Simulation summary

With r²SCAN, we obtain for SiPO3N in P1, No. 1 a calculated VBM–CBM gap of 5.93 eV.
With HSE06, we obtain for KSbO3 in R-3, No. 148 a calculated VBM–CBM gap of 4.72 eV.
With r2SCAN+rVV10, we obtain for barium niobium oxide (BaNbO3) in P63/mmc, No. 194 a calculated VBM–CBM gap of 0.00 eV.
Calculations on lithium magnesium copper germanide (LiMg4Cu4Ge4) in P-43m, No. 215 with GGA-PBEsol yield a calculated VBM–CBM gap of 0.00 eV.
With DD-r2SCANH with spin-orbit coupling, we obtain for bismuth titanium oxide (Bi2Ti2O7) in I-42d, No. 122 a calculated VBM–CBM gap of 3.70 eV. Measurements on Bi2Ti2O7 (Fd-3m) find a band gap of 2.9 eV (powder).
With GW (G₀W₀@r2SCAN), we obtain for BN in P63mc, No. 186 a calculated VBM–CBM gap of 4.76 eV. Experiment gives BN (hexagonal, P63/mmc) a band gap of 5.8 eV (direct).
With HSE06, we obtain for ZnGaAsS in R3m, No. 160 a calculated VBM–CBM gap of 1.93 eV.
Calculations on cesium lead fluoride (CsPbF3) in Amm2, No. 38 with HSE06 yield a calculated VBM–CBM gap of 4.38 eV.
Calculations on copper silicide (CuSi2) in Fm-3m, No. 225 (NSP calculation) with r²SCAN yield a calculated VBM–CBM gap of 0.00 eV.
With HSE06, we obtain for magnesium protactinium oxide (MgPa2O6) in P-3m1, No. 164 a calculated VBM–CBM gap of 4.69 eV.
Calculations on LiGaGe2Si5As2 in P21/m, No. 11 with HSE06 yield a calculated VBM–CBM gap of 0.78 eV.
With HSE06, we obtain for NaSc2PS2 in P-3m1, No. 164 a calculated VBM–CBM gap of 0.97 eV.
Calculations on intermetallic CoCu2Ga2 in I4/mmm, No. 139 with r²SCAN yield a calculated VBM–CBM gap of 0.00 eV.
Calculations on SnGeO4 in I41md with DD-r2SCANH with spin-orbit coupling yield a calculated VBM–CBM gap of 4.18 eV.
Calculations on La2AgAuO6 in C2/m with HSE06 yield a calculated VBM–CBM gap of 1.87 eV.
With r2SCAN+U, we obtain for BeFeGeO4 in R3, No. 146 a calculated VBM–CBM gap of 2.18 eV.